{"compound": "gamma-In₂Se₃", "method": "derived from HSE06, and from the study of self-trapping (r²SCAN+rVV10, with the carrier's self-interaction removed), with any spin-orbit correction", "calculated Eg (incl. any SOC shift) − STH level depth [eV]": 1.35}
{"compound": "beta-Zn₂V₂O₇", "method": "derived from HSE06, and from the study of self-trapping (r²SCAN+rVV10, with the carrier's self-interaction removed), with any spin-orbit correction", "calculated Eg (incl. any SOC shift) − STH level depth [eV]": 1.97}
{"compound": "triclinic Cs₂Li₂TiO₄ (cesium lithium titanium oxide)", "space_group": "P-1", "method": "derived from HSE06, and from the study of self-trapping (r²SCAN, with the carrier's self-interaction removed), with any spin-orbit correction", "calculated Eg (incl. any SOC shift) − STH level depth [eV]": 4.06}
{"compound": "orthorhombic NaSCN", "space_group": "Pnma", "method": "derived from HSE06, and from the study of self-trapping (r²SCAN, with the carrier's self-interaction removed), with any spin-orbit correction", "calculated Eg (incl. any SOC shift) − STH level depth [eV]": 3.66}
{"compound": "Mg2V2O7", "space_group": "C2/c", "method": "derived from HSE06, and from the study of self-trapping (r²SCAN+rVV10, with the carrier's self-interaction removed), with any spin-orbit correction", "calculated Eg (incl. any SOC shift) − STH level depth [eV]": 3.23}
{"compound": "tetragonal DyPaO₄ (dysprosium protactinium oxide)", "space_group": "P4/mmm", "method": "derived from HSE06, and from the study of self-trapping (r²SCAN, with the carrier's self-interaction removed), with any spin-orbit correction", "remark": "4f levels left out", "calculated Eg (incl. any SOC shift) − STH level depth [eV]": 3.06}
{"compound": "KCuO", "space_group": "I4/mmm", "method": "derived from HSE06, and from the study of self-trapping (r²SCAN, with the carrier's self-interaction removed), with any spin-orbit correction", "calculated Eg (incl. any SOC shift) − STH level depth [eV]": 2.36}
{"compound": "monoclinic N₃SeS₄Cl₅", "space_group": "P2₁/c", "method": "derived from HSE06, and from the study of self-trapping (r²SCAN+rVV10, with the carrier's self-interaction removed), with any spin-orbit correction", "calculated Eg (incl. any SOC shift) − STH level depth [eV]": 1.42}
{"compound": "AgAlP2S6", "space_group": "C2", "method": "derived from HSE06, and from the study of self-trapping (r²SCAN+rVV10, with the carrier's self-interaction removed), with any spin-orbit correction", "calculated Eg (incl. any SOC shift) − STH level depth [eV]": 2.51}
{"compound": "rhombohedral La₃ScO₆ (lanthanum scandium oxide)", "space_group": "R-3", "method": "derived from HSE06, and from the study of self-trapping (r²SCAN, with the carrier's self-interaction removed), with any spin-orbit correction", "calculated Eg (incl. any SOC shift) − STH level depth [eV]": 4.06}
{"compound": "monoclinic Ga₂Sn₂O₇ (gallium tin oxide)", "space_group": "C2/c", "method": "derived from HSE06, and from the study of self-trapping (r²SCAN, with the carrier's self-interaction removed), with any spin-orbit correction", "calculated Eg (incl. any SOC shift) − STH level depth [eV]": 1.40}
{"compound": "orthorhombic Bi₂GeO₅", "space_group": "Cmc2₁", "method": "derived from HSE06, and from the study of self-trapping (r²SCAN, with the carrier's self-interaction removed), with any spin-orbit correction", "calculated Eg (incl. any SOC shift) − STH level depth [eV]": 2.43}
{"compound": "monoclinic LiZnBO₃", "space_group": "Cc", "method": "derived from HSE06, and from the study of self-trapping (r²SCAN, with the carrier's self-interaction removed), with any spin-orbit correction", "calculated Eg (incl. any SOC shift) − STH level depth [eV]": 3.83}
{"compound": "orthorhombic K₂SnO₃ (potassium tin oxide)", "space_group": "Pnma", "method": "derived from HSE06, and from the study of self-trapping (r²SCAN, with the carrier's self-interaction removed), with any spin-orbit correction", "calculated Eg (incl. any SOC shift) − STH level depth [eV]": 2.07}
{"compound": "orthorhombic GeSiO₄", "space_group": "Cmmm", "method": "derived from HSE06, and from the study of self-trapping (r²SCAN, with the carrier's self-interaction removed), with any spin-orbit correction", "calculated Eg (incl. any SOC shift) − STH level depth [eV]": 4.31}
{"compound": "orthorhombic Rb₂CuTaS₄ (rubidium copper tantalum sulfide)", "space_group": "Fddd", "method": "derived from HSE06, and from the study of self-trapping (r²SCAN, with the carrier's self-interaction removed), with any spin-orbit correction", "calculated Eg (incl. any SOC shift) − STH level depth [eV]": 2.80}
{"compound": "orthorhombic Te₂SeO₇", "space_group": "Pmn2₁", "method": "derived from HSE06+D3, and from the study of self-trapping (r²SCAN+rVV10, with the carrier's self-interaction removed), with any spin-orbit correction", "calculated Eg (incl. any SOC shift) − STH level depth [eV]": 3.03}
{"compound": "rhombohedral BiAl(BO₃)₂", "space_group": "R-3", "method": "derived from HSE06, and from the study of self-trapping (r²SCAN+rVV10, with the carrier's self-interaction removed), with any spin-orbit correction", "calculated Eg (incl. any SOC shift) − STH level depth [eV]": 3.19}
{"compound": "zinc-blende MgS", "method": "derived from HSE06, and from the study of self-trapping (r²SCAN, with the carrier's self-interaction removed), with any spin-orbit correction", "calculated Eg (incl. any SOC shift) − STH level depth [eV]": 3.59}
{"compound": "tetragonal Ba₃Dy₂O₆ (barium dysprosium oxide)", "space_group": "I4/mmm", "method": "derived from HSE06, and from the study of self-trapping (r²SCAN, with the carrier's self-interaction removed), with any spin-orbit correction", "remark": "4f levels left out", "calculated Eg (incl. any SOC shift) − STH level depth [eV]": 2.69}
{"compound": "Sr2InTaO6", "space_group": "P21/c", "method": "derived from HSE06, and from the study of self-trapping (r²SCAN, with the carrier's self-interaction removed), with any spin-orbit correction", "calculated Eg (incl. any SOC shift) − STH level depth [eV]": 4.14}
{"compound": "ZnCN2", "space_group": "I-42d", "method": "derived from HSE06, and from the study of self-trapping (r²SCAN, with the carrier's self-interaction removed), with any spin-orbit correction", "calculated Eg (incl. any SOC shift) − STH level depth [eV]": 3.75}
{"compound": "monoclinic SrGa₂O₄ (strontium gallium oxide)", "space_group": "P2₁/c", "method": "derived from HSE06, and from the study of self-trapping (r²SCAN, with the carrier's self-interaction removed), with any spin-orbit correction", "calculated Eg (incl. any SOC shift) − STH level depth [eV]": 2.05}
{"compound": "rhombohedral LiSnCl₃ (lithium tin chloride)", "space_group": "R3c", "method": "derived from HSE06, and from the study of self-trapping (r²SCAN+rVV10, with the carrier's self-interaction removed), with any spin-orbit correction", "calculated Eg (incl. any SOC shift) − STH level depth [eV]": 2.35}
{"compound": "K2Ca(SeO3)2", "space_group": "R-3m", "method": "derived from HSE06, and from the study of self-trapping (r²SCAN+rVV10, with the carrier's self-interaction removed), with any spin-orbit correction", "calculated Eg (incl. any SOC shift) − STH level depth [eV]": 3.81}
{"compound": "orthorhombic KNaGeO₃", "space_group": "Pna2₁", "method": "derived from HSE06, and from the study of self-trapping (r²SCAN, with the carrier's self-interaction removed), with any spin-orbit correction", "calculated Eg (incl. any SOC shift) − STH level depth [eV]": 2.81}
{"compound": "rhombohedral Mg₃MoO₆ (magnesium molybdenum oxide)", "space_group": "R3", "method": "derived from HSE06, and from the study of self-trapping (r²SCAN, with the carrier's self-interaction removed), with any spin-orbit correction", "calculated Eg (incl. any SOC shift) − STH level depth [eV]": 1.74}
{"compound": "rhombohedral ZnSn(BO₃)₂", "space_group": "R-3", "method": "derived from HSE06, and from the study of self-trapping (r²SCAN+rVV10, with the carrier's self-interaction removed), with any spin-orbit correction", "calculated Eg (incl. any SOC shift) − STH level depth [eV]": 3.80}